Calculated properties

Task: estimate the r2SCAN+rVV10 result for a freestanding AlN thin film with (0001) orientation and 2 cation layers derived from the wurtzite structure (P63mc) (2×2 cell, with 1 × (N³⁻ added on the positive face and N³⁻ taken off on the negative face) per 33 Å² cell, faces named by its polarization as cut) (remark: not checked against measurements; the film left that phase as it relaxed, and what it became depends on the search; the phase may yet survive in DFT).
Answer: surface excess stress per side of the slab, parallel to the 6.20 Å cell axis (negative if compressive) -0.06 N/m, surface excess stress per side of the slab, at right angles to the 6.20 Å cell axis (negative if compressive) -0.13 N/m and magnitude of the excess stress σ$_{xy}$ per face (x along the 6.20 Å cell edge) 0.00 N/m